Calculated properties

formula, space group, system, functional, σ(E_ads) of CO from the BEEF-vdW ensemble [eV]
Nb8O9N7, P1, (-121) surface, the study of adsorption in BEEF-vdW (on RPBE's structures), 0.11
Ti8P9, P-3m1, "(0001) slab, slab: large", the study of adsorption in BEEF-vdW (on RPBE's structures), 0.17
TiP2, I4/mcm, "(110) surface, slab: large", the study of adsorption in BEEF-vdW (on RPBE's structures), 0.15